alpha-quartz SiO2(0001) bearing 9.7 geminal silanol groups per square nanometer, C atom (bonded to 3 H and C; one of 2 alike) of intact adsorbed AlMe2(OiPr), coverage 0.70 per nm² by r2SCAN ΔSCF on r2SCAN+rVV10 geometries (remark: its lab check passed, but had no case like this) -> BE(C 1s) relative to E_vac of the surface prior to adsorption (single-line experimental calibration) 289.83 eV